Computed values

Q: What does transition-state theory on rev-vdW-DF2//r2SCAN+rVV10 give for the reaction [C6H6N]* + Hf(OtBu)4 → OtBu* + [C6H6N]Hf(OtBu)3 (Hf(OtBu)4 = tetrakis(tert-butoxo)hafnium) at a full inhibitor layer of aniline (bound by aniline → C6H6N* + ½ H2; 5.4 per nm²) on clean Cu(111) (in-plane cell area 1.48 nm², pressure of the gas 10 Pa) (remark: not checked against measurements; a surface atom is drawn up, over an unknown barrier; with estimated vibrations)?
A: The activation energy from the local Arrhenius slope for gaseous product desorption at 250 °C is 1.26 eV and the log10(k_des/s⁻¹) of the gaseous product at 250 °C is 7.4.

Q: What does HSE06 (partly with r2SCAN force constants) + T-matrix and Boltzmann transport give for interstitial F in wurtzite GaN [P6₃mc, hexagonal] (charge state -1, free-carrier scattering neglected, defect concentration 1 × 10²⁰ cm⁻³, directionally averaged) (remark: the same calculation in r2SCAN missed its lab check on dopants that give free carriers; the defect's scattering is probably a little low)?
A: The lattice thermal conductivity (LTC) at T = 200 K is 257 W m-1 K-1, the lattice thermal conductivity (LTC) at T = 400 K is 125 W m-1 K-1 and the lattice thermal conductivity (LTC) at T = 600 K is 83.7 W m-1 K-1.

Q: What does optB88-vdW//r2SCAN+rVV10 give for the reaction Ru(EtCp)(NC4H4) → C11H12NRu* + H* (by C-H scission; Ru(EtCp)(NC4H4) = (ethylcyclopentadienyl)(pyrrolyl)ruthenium) at a full inhibitor layer of aniline (bound by aniline → C6H6N* + ½ H2; 1.9 per nm²) on clean Ru(0001) (lateral cell area: 1.57 nm²) (remark: not checked against measurements; a spectator ligand has slipped on or left its metal; the inhibitors move aside, over an unknown barrier)?
A: The apparent activation energy relative to the separated reactants is -0.80 eV, the activation barrier relative to the adsorbed state is 0.93 eV and the ΔE‡ shift of the TS level by the inhibitor (inhibited − uninhibited, best site on each) is 2.13 eV.

Q: What does optB88-vdW//rev-vdW-DF2 give for adsorbed HfCl₂ on the silicon-terminated (210) surface of HfSi (indexed with b < c < a) (remark: the same calculation in rev-vdW-DF2 missed its lab check)?
A: The formation energy relative to Hf(s), HCl(g) and H₂(g) is -4.21 eV.

Q: What does r2SCAN meta-GGA give for interstitial H next to interstitial H in zircon-type HfSiO₄ (charge -2, C2 symmetry, local vibrational mode: the 2nd highest of 4, shared by the defect's H and H)?
A: The harm. freq. is 2023 cm-1 and the wavenumber ν̃ in the harmonic approximation for ²H on both H sites of the defect is 1456 cm-1.

Q: What does r2SCAN meta-GGA give for CaZn2Si2 [I4/mmm] (r2SCAN structure)?
A: The Sharvin conductance per unit area through the (001) plane is 0.233 ×10¹⁵ S/m², the Sharvin conductance per unit area through the (100) plane is 0.305 ×10¹⁵ S/m², the Sharvin conductance per unit area through the (110) plane is 0.295 ×10¹⁵ S/m², the Sharvin conductance per unit area through the (101) plane is 0.301 ×10¹⁵ S/m² and the Sharvin conductance per unit area through the (111) plane is 0.294 ×10¹⁵ S/m².

Task: estimate the r2SCAN molecular dynamics result for the recoil ejection of O from the surface of bare α-Al2O3(1-102) (primary knock-on atom O in the topmost position, 3 O–Al bonds to the slab, directed along the normal toward vacuum, 1.22 nm² cell, 0 K) (remark: not checked against measurements).
Answer: energy threshold for recoil-induced ejection (E_thr) 11.5 eV and threshold recoil energy normalized to the frozen-atom removal energy 1.20

Task: estimate the optB88-vdW//rev-vdW-DF2 result for the reaction Rh(CH2CHCH2)3(g) + 9/2 N2H4(g) → Rh(s) + 9 HCN(g) + 12 H2(g) (remark: this method missed its lab check, putting depositions too far uphill).
Answer: reaction energy (electronic) 9.03 eV, reaction free energy at 200 °C with each gas at 1 bar -4.27 eV, reaction free energy at 300 °C with each gas at 1 bar -6.39 eV and reaction free energy at 400 °C with each gas at 1 bar -8.55 eV

Task: estimate the RPBE//r2SCAN+rVV10 result for the reaction H(surface) + 1/2 F2(g) → F(surface) + 1/2 H2(g) on Si(100)-(2×1):H (one H on each dimer atom) with 6.8 H per nm² replaced by F (lateral cell area of 1.18 nm²) (remark: r2SCAN+rVV10 missed its lab check on metals).
Answer: mean differential reaction energy over the range from zero to this coverage -3.50 eV

Q: What does r2SCAN+rVV10 give for an O atom (in C6H20HfN3O3Zr; bonded to H and Zr; accepting an H bond from O) of the adsorbed product of the step Zr-O-H* + Hf(NMe2)4 → Zr-O-Hf(NMe2)3* + HNMe2 (earlier: ZrCl4 binds at O-H and loses Cl as HCl, then H2O replaces the grafted group's Cl with OH, releasing HCl (three times)) on silanol-terminated SiO₂ (α-cristobalite, (101) face) with 4.9 single ≡Si–OH sites per nm² (adsorbed at an areal density of 0.61/nm²) (remark: the product may have lower forms)?
A: The bond length d(O-H) is 0.96 angstrom, the bond length d(O-Zr) is 2.00 angstrom, the H···acceptor distance of the hydrogen bond accepted from O is 1.78 angstrom and the Δz above the uppermost heavy atom of the adsorbate-free surface is 1.7 angstrom.

Task: estimate the r2SCAN-D4//ωB97X-D3(BJ) result for H atom elimination from SiH₃(CF₃) upon gas-phase electron capture to leave the SiH₂(CF₃)⁻ anion (remark: not checked against measurements).
Answer: thermochemical threshold at 0 K 1.69 eV

Task: estimate the CCSD(T)//ωB97X-D3(BJ) result for the gas-phase dissociative electron attachment e⁻ + Ga(GeH3)Cl2 → Ga(GeH3)Cl⁻ + Cl (remark: not checked against measurements).
Answer: thermochemical threshold at 0 K 1.92 eV

Task: estimate the PBE0-D3(BJ)//ωB97X-D3(BJ) result for gaseous LuCl2 (name: lutetium dichloride) (remark: not checked against measurements).
Answer: IE_v 7.16 eV, adiabatic ionization potential 7.00 eV, VEA 1.49 eV, adiabatic electron affinity EA_ad 1.62 eV and vertical detachment energy (VDE) of the anion 1.76 eV

Task: estimate the LAK + Boltzmann transport with a constant relaxation time result for hexagonal ZrBeSi [P6₃/mmc, hexagonal] (crystal structure from r2SCAN) (remark: the same calculation in r2SCAN missed its lab check on Hall coefficients for a constant mean free path).
Answer: ordinary low-field Hall coefficient R_H for B ∥ a at 295 K (negative for electrons) -10.0 ×10⁻¹⁰ m³/C, normal Hall coefficient at 295 K in a weak magnetic field parallel to c (negative for n-type conduction) -44.0 ×10⁻¹⁰ m³/C and ordinary Hall effect (OHE) coefficient averaged over orientations at 295 K (weak field, negative for electrons) -21.3 ×10⁻¹⁰ m³/C

Q: What does r2SCAN meta-GGA give for a Ga atom (neighbours O at 1.87, 1.90 and 1.92 Å; H at 1.53 Å; nearest metal Ga at 2.96 Å; 1.53 Å from the defect) at an O vacancy holding one H (charge -1; as H on metal; the missing O was bonded to 3 Ga; nearest metals Ga at 1.9 Å, Ga at 2.4 Å, Ga at 2.5 Å, Ga at 2.7 Å and Zn at 3.4 Å) in InGaZnO₄ quenched into the amorphous state at 3 K ps⁻¹ (remark: such values missed their lab check; a learned potential made the glass; it may ionize in a larger cell; metals trap two of the electrons, and in HSE06 such forms are almost never as stable as charge +1)?
A: The ⁷¹Ga quadrupole coupling C_Q (eQV_zz/h) is -31.0 MHz and the asymmetry parameter of the nuclear quadrupole interaction is 0.15.

Q: What does DD-r2SCAN give for a Te dopant on an O site in monoclinic HfO₂ [P2₁/c, monoclinic] (global-minimum configuration found for each charge state) (remark: not checked against measurements)?
A: The relaxation volume in charge state +2 with the Fermi level at the valence band maximum is 13.9 Å³, the relaxation volume ΔV_rel of the +2 charge state, Fermi energy at the conduction band edge is 16.4 Å³, the dE_f/dε_∥ ((001) biaxial strain, tension positive, charge state +2, E_F = E_VBM) is -391 meV/% and the strain derivative of the defect formation energy under uniaxial tension along [100], charge state +2, Fermi level at the VBM is -71 meV/%.

Q: What does r2SCAN+rVV10 give for a free-standing (001) film of 4 cation layers cut from polar orthorhombic (Pca21) Hf0.5Zr0.5O2 (polar axis c, Hf and Zr in alternate planes, with 2 H2O taken up on each face and 1 × (H⁺ taken off on the positive face and H⁺ added on the negative face) per 26 Å² cell) (remark: not checked against measurements)?
A: The mean cation–anion bond length in cation layer 1 (numbered from the positively polarized face) is 2.137 angstrom, the mean cation–anion bond length in cation layer 2 (numbered from the positively polarized face) is 2.141 angstrom, the mean cation–anion bond length in cation layer 3 (numbered from the positively polarized face) is 2.141 angstrom and the mean cation–anion bond length in cation layer 4 (numbered from the positively polarized face) is 2.138 angstrom.

Task: estimate the r2SCAN+rVV10 result for pseudomorphic Au on Al(111) (3 monolayers).
Answer: work function Φ 5.42 eV, nearest-neighbor distance from the first layer to substrate Al 2.69 angstrom, size of the outermost atomic layer's Hirshfeld spin moment, per atom 0.00 Bohr magnetons and surface-layer d-band centre with respect to the Fermi level -3.68 eV

Q: What does r2SCAN meta-GGA give for a Ga atom (bonded to 4 O; to 5 O without the defect; 2.52 Å from the defect) at an O vacancy holding two H (charge 0; as two H on metals; the missing O was bonded to 1 In and 2 Ga; nearest metals Ga at 1.8 Å, In at 2.1 Å, Ga at 2.5 Å, Zn at 3.3 Å and Ga at 3.4 Å) in amorphous indium gallium zinc oxide with an atomic ratio of In:Ga:Zn = 2:3:1 (remark: not checked against measurements; a learned potential made the glass; with the core hole its sign may differ)?
A: The initial-state Ga 1s core-level binding energy shift relative to the Ga average in the defect-free film is -0.29 eV and the change in the atom's initial-state Ga 1s binding energy on introducing the defect is 0.16 eV.

Q: What does HSE06 hybrid DFT give for extra H atom at an interstitial site near the amorphous Al₂O₃/amorphous InGaZn₄O₇ interface (site in a-Al₂O₃ at 3.9 Å from interface no. 1, bound to 1 O in the +1 state and to 2 Al in the -1 state) (remark: one site in one model; shallow levels aren't counted)?
A: The most stable charge state over the full E_F range of the a-InGaZn₄O₇ bandgap is 1 e.

Q: What does ωB97M-V/SMD//B3LYP-D4 give for Si-C bond breaking by acid hydrolysis (H₃O⁺, aqueous) in the Si(OSiH₃)₃-CH₃ cluster model of a low-dielectric-constant organosilicate (3 additional explicit water molecules, 1 M etchant, direct pathway without adduct formation) (remark: this method missed its lab check; probably too high, as the hydronium must stay beside the bond)?
A: The Gibbs energy of activation at 25 °C taken as the largest increase from the reactants or any preceding minimum is 200.7 kJ/mol, the log10 of the Eyring rate constant per bond (s⁻¹) at 25 °C and 1 M etchant is -22.4 and the Eyring log(k_2/M⁻¹ s⁻¹) per bond at 25 °C and infinite dilution is -22.4.

Q: What does transition-state theory on rev-vdW-DF2//r2SCAN+rVV10 give for the reaction O-H* + Ru(tmm)(CO)3 → O-Ru(CO)3(tmm·H)* (Ru(tmm)(CO)3 = tricarbonyl(trimethylenemethane)ruthenium) at a full inhibitor layer of (dimethylamino)trimethylsilane (bound by SiMe3(NMe2) + H* → SiC3H9* + C2H7N; 2.0 per nm²) on β-Si₃N₄(0001) with mixed OH/NH termination (6.0 and 6.0 groups per nm², respectively) (in-plane cell area 1.50 nm², pressure of the gas 10 Pa) (remark: not checked against measurements; no saddle was found; the product can fall back, so it assumes a further step that takes 1 s; the products lie above the transition state; the slab has a lower form; with estimated vibrations)?
A: The log10(r_net / s⁻¹) per site at 150 °C, competing reactions neglected is -38.7, the log10(r_net / s⁻¹) per site at 250 °C, competing reactions neglected is -34.1 and the log10(r_net / s⁻¹) per site at 350 °C, competing reactions neglected is -30.9.

Task: estimate the HSE06 (relaxed in HSE06) result for interstitial H₂ in a-In₂O₃ (mean of void-adjacent sites) (remark: a learned potential made the glass; not checked against measurements).
Answer: lowest single-jump migration energy E_m of H₂ (charge 0) 0.79 eV and lowest single-hop barrier for H₂ dissociation into a metal-bound H and a hydroxyl in charge state 0 0.39 eV

Q: What does r2SCAN meta-GGA give for wurtzite-type Ga₀.₇₅Sc₀.₂₅N with yttrium substituted on 4.17% of the cation sites (zero external stress, single Ga₃₄Sc₁₂Y₂N₄₈ SQS cell, concerted ferroelectric switching via layered hexagonal geometry) (remark: the same calculation in r2SCAN+rVV10 missed its lab check; real films switch at far lower fields)?
A: The ideal coercive field from the steepest point of the switching energy profile, forward is 24.6 MV/cm and the intrinsic coercive field from the maximum slope of the switching path, backward is 24.4 MV/cm.